DFT (r2SCAN) predicts that Au on Si's site next to C on Si's site in diamond cubic Si in Fd-3m (charge 0, Cs but nearly C3v symmetry, local vibrational mode: the highest of 2) has a harmonic wavenumber ν̃ of 665 cm^-1, a harmonic vibrational frequency (64-site supercell, single k-point) of 670 cm^-1, a harmonic vibrational wavenumber after ¹²C → ¹³C isotopic substitution of the defect's C of 644 cm^-1 and a harmonic vibrational frequency with silicon-30 substituted for silicon-28 at a site 1.94 Å from the defect's carbon atom of 662 cm^-1.